- Zn4GeTe5 in P3m1: r2SCAN+rVV10 atomic volume 28.1 Å³/atom
- nickel aluminum oxide Ni₂AlO₄ in Fd-3m, #227, neutral oxygen vacancy (V_O), O-rich limit: DFT (r2SCAN) ΔE_f 2.99 eV
- GaSbTe₂ in Pnma, #62: r2SCAN+rVV10 ρ 5.43 g/cc, energy relative to competing phases 58 meV atom⁻¹, cohesive energy per atom 2.92 eV/atom
- Ta₂Ag₃Cs₆SbTe₁₂ in C2/c, #15, neutral silver vacancy (V_Ag), Ag-rich limit: r2SCAN+rVV10 ΔE_f 1.14 eV
- aluminum iridium oxide AlIr₂O₆ in P2₁/c, #14: DFT (r2SCAN) atomic volume 10.0 Å³/atom
- titanium silicide TiSi in P2₁3, #198: DFT (r2SCAN) atomic volume 15.2 Å³/atom
- calcium manganese nitride Ca₃MnN₃ in Cmcm, #63: DFT (r2SCAN) incompressibility 95 GPa
- Co2FeAl in Fm-3m: DFT (r2SCAN) spin polarization of the current (negative for minority spin) 99 %, minimum plasma frequency over all directions 5.71 eV, largest plasma energy ħω_p along any direction 5.71 eV, ρλ figure of merit 12.9 10⁻¹⁶ Ω m², product of bulk resistivity and mean free path along the most favourable axis 12.9 10⁻¹⁶ Ω m², resistivity times electron mean free path along the axis where the product is largest 12.9 10⁻¹⁶ Ω m²
- tantalum niobium oxide TaNbO₅ in Cm, #8: hybrid DFT (HSE06) theoretical band gap E_g 3.62 eV
- calcium titanium molybdenum nitride CaTi₂MoN₄ in P6₃/mmc, #194, (21-30) slab: DFT (r2SCAN) work function Φ 2.67 eV
- intermetallic RbAg₃Au₂ in P6/mmm, #191: DFT (r2SCAN) atomic volume 22.4 Å³/atom
- KAcO2 in R-3m: DFT (r2SCAN) E_form -2.77 eV/atom